DFT results

Calculations on hole transport in BaMgSe2 in Cmcm with HSE06 + SOC yield an absolute Seebeck coefficient S(T = 600 K) at doping level N = 1e+18 cm⁻³ of 610 μV K⁻¹, an absolute Seebeck coefficient S(T = 600 K) at doping level N = 1e+19 cm⁻³ of 413 μV K⁻¹, an absolute Seebeck coefficient S(T = 600 K) at doping level N = 1e+20 cm⁻³ of 225 μV K⁻¹ and an absolute Seebeck coefficient S(T = 600 K) at doping level N = 1e+21 cm⁻³ of 87 μV K⁻¹. Calculations on hole transport in dicesium cerium hexachloride (Cs2CeCl6) in P-3m1 with r²SCAN + SOC yield an absolute Seebeck coefficient S(T = 600 K) at doping level N = 1e+18 cm⁻³ of 817 μV K⁻¹, an absolute Seebeck coefficient S(T = 600 K) at doping level N = 1e+19 cm⁻³ of 619 μV K⁻¹, an absolute Seebeck coefficient S(T = 600 K) at doping level N = 1e+20 cm⁻³ of 421 μV K⁻¹ and an absolute Seebeck coefficient S(T = 600 K) at doping level N = 1e+21 cm⁻³ of 226 μV K⁻¹. With r²SCAN + SOC, we obtain for holes in CuSi2P3 in Cc (remark: The undoped crystal's own electrons and holes change the coefficient by 10 μV/K or more up to 10¹⁸ per cm³ at 600 K and up to 10¹⁹ at 900 K, and the second set's often at heavier doping and lower temperature too. Those values, of which some even have their sign reversed, hang on the gap, and on giving electrons and holes the same relaxation time. r2SCAN usually makes a gap too narrow. HSE06 gives these bands a gap of 0.98 eV) an absolute Seebeck coefficient S(T = 600 K) at doping level N = 1e+18 cm⁻³ of 297 μV K⁻¹, an absolute Seebeck coefficient S(T = 600 K) at doping level N = 1e+19 cm⁻³ of 422 μV K⁻¹, an absolute Seebeck coefficient S(T = 600 K) at doping level N = 1e+20 cm⁻³ of 234 μV K⁻¹ and an absolute Seebeck coefficient S(T = 600 K) at doping level N = 1e+21 cm⁻³ of 65 μV K⁻¹. With r²SCAN + SOC, we obtain for electrons in the conduction band of ordered Mg0.25Cd0.25Zn0.5O in I-42m an absolute Seebeck coefficient S(T = 600 K) at doping level N = 1e+18 cm⁻³ of -397 μV K⁻¹, an absolute Seebeck coefficient S(T = 600 K) at doping level N = 1e+19 cm⁻³ of -208 μV K⁻¹ and an absolute Seebeck coefficient S(T = 600 K) at doping level N = 1e+20 cm⁻³ of -70 μV K⁻¹. With r²SCAN + SOC, we obtain for electrons in the conduction band of NASICON-type silver zirconium phosphate (remark: The electrons are so heavy that they may hop rather than move in bands, which the calculation assumes) an absolute Seebeck coefficient S(T = 600 K) at doping level N = 1e+18 cm⁻³ of -776 μV K⁻¹, an absolute Seebeck coefficient S(T = 600 K) at doping level N = 1e+19 cm⁻³ of -577 μV K⁻¹, an absolute Seebeck coefficient S(T = 600 K) at doping level N = 1e+20 cm⁻³ of -380 μV K⁻¹ and an absolute Seebeck coefficient S(T = 600 K) at doping level N = 1e+21 cm⁻³ of -187 μV K⁻¹. Calculations on holes in Ir2S3 in Pbcn with r²SCAN + SOC (remark: The undoped crystal's own electrons and holes change the coefficient by 10 μV/K or more up to 10¹⁸ per cm³ at 900 K, and the second set's often at heavier doping and lower temperature too. Those values hang on the gap, and on giving electrons and holes the same relaxation time. r2SCAN usually makes a gap too narrow. HSE06 gives these bands a gap of 1.70 eV) yield an absolute Seebeck coefficient S(T = 600 K) at doping level N = 1e+18 cm⁻³ of 613 μV K⁻¹, an absolute Seebeck coefficient S(T = 600 K) at doping level N = 1e+19 cm⁻³ of 417 μV K⁻¹, an absolute Seebeck coefficient S(T = 600 K) at doping level N = 1e+20 cm⁻³ of 236 μV K⁻¹ and an absolute Seebeck coefficient S(T = 600 K) at doping level N = 1e+21 cm⁻³ of 118 μV K⁻¹. Calculations on electrons in the conduction band of Ba3V4O13 in C2/c with HSE06 + SOC (remark: The electrons are so heavy that they may hop rather than move in bands, which the calculation assumes) yield an absolute Seebeck coefficient S(T = 600 K) at doping level N = 1e+18 cm⁻³ of -754 μV K⁻¹, an absolute Seebeck coefficient S(T = 600 K) at doping level N = 1e+19 cm⁻³ of -555 μV K⁻¹, an absolute Seebeck coefficient S(T = 600 K) at doping level N = 1e+20 cm⁻³ of -356 μV K⁻¹ and an absolute Seebeck coefficient S(T = 600 K) at doping level N = 1e+21 cm⁻³ of -147 μV K⁻¹. Calculations on electrons in the conduction band of CaZrGeO5 in P-1 with r²SCAN + SOC yield an absolute Seebeck coefficient S(T = 600 K) at doping level N = 1e+18 cm⁻³ of -514 μV K⁻¹, an absolute Seebeck coefficient S(T = 600 K) at doping level N = 1e+19 cm⁻³ of -318 μV K⁻¹, an absolute Seebeck coefficient S(T = 600 K) at doping level N = 1e+20 cm⁻³ of -141 μV K⁻¹ and an absolute Seebeck coefficient S(T = 600 K) at doping level N = 1e+21 cm⁻³ of -41 μV K⁻¹.